DFT results

At the r2SCAN meta-GGA level, Tl3H2F in I4/mmm shows an effective mass of electrons of 0.35 m_e.

According to DFT-LDA, cesium peroxide in Cmce has a mean high-frequency relative permittivity of 3.372 and a directionally averaged long-wavelength refractive index of 1.836.

At the HSE06 hybrid DFT level, L12-ordered Pt3Co (+1.5% biaxial strain in the (001) plane) (remark: without LO-TO splitting) shows an ω_max(Γ) of 204 cm^-1.

At the MEAM (force field) level, manganese metal in R-3m (at 5 GPa) (remark: without LO-TO splitting) shows an ω_max(Γ) of 227 cm^-1.

At the HSE06 hybrid DFT level, B11 AuTi in P4/nmm (+2.25% shear strain between [110] and [001]) shows a calculated energy gap of 0.00 eV.

According to BLYP+D3(BJ), ordered CdSe0.125Te0.875 in P-4m2 has a direction-averaged hole mass mh (harmonic mean) of 0.156 m_e.

At the DFT (PBEsol) level, InTi3 in Pm-3n shows an electron-phonon resistivity at 300 K of 81.3 μΩ·cm.

At the r2SCAN meta-GGA level, Cu2BeSiS4 in I-42m shows a lowest ω_opt(Γ) (< 0 if imaginary) of 109.5 cm^-1, a mean high-frequency relative permittivity of 6.590 and a directionally averaged long-wavelength refractive index of 2.567.